First-principles data

Compound; Case; Method; Remark; Energy relative to AcBbA BaAcB stacking [meV per unit cell]; Vertical separation between the closest atomic planes of neighboring layers [Å]
bilayer of α-In2Se3-type Al2Se3 (fourfold side down) on α-In2Se3-type Al2Se3 (fourfold side up) in AcBbA AcCbA stacking; stacking written from the bottom layer up, anion sites capitalized; optB86b-vdW; "not checked against measurements; sensitive to the choice of valence shells"; 67.55; 3.891